First-principles data

We ran HISS on Mo substituting for Nb in GaNbO4 (P2/c) (1 in 8) and found that its theoretical gap between the highest occupied and lowest unoccupied levels is 2.933 eV, its total magnetic moment per cell is 1 μB and its largest atomic spin magnetic moment is 0.581 μB.

When tetragonal ordered Hf0.5Zr0.5Zn (P4/mmm, tetragonal) is calculated with TM, the theoretical gap between the highest occupied and lowest unoccupied levels is 0.000 eV.